Computed values

V_O near the SiO2/relaxed Si0.25Ge0.75(001) interface (4.0 Å into the amorphous SiO2 from interface 1, at a site bonded to 2 Si) was studied in HSE06 (remark: one site in one model; not converged with the cell's size; this method missed its lab check), where its effective electron correlation energy, U_eff, of the defect in charge state +1 equals -2.02 eV.
Nb_5 cluster on the clean Ta-terminated θ-TaN(0001) surface (lowest form found, unreacted with the surface) was studied in PBEsol (remark: the same calculation in r2SCAN+rVV10 missed its lab check), where its average adatom–adatom binding energy per atom of the cluster, isolated-adatom reference (positive = attractive) equals 0.71 eV, its energy to remove one atom from the cluster as an isolated adatom equals 0.77 eV, its ΔE per atom relative to bulk metal equals 0.39 eV and its ΔE of fission into supported clusters of size 3 and 2 equals 0.60 eV.